Crystal  Symmetry  Theory  Remark  Electronic permittivity
SrSnO3  Pnma  r²SCAN  a coarse k-mesh leaves it low  4.0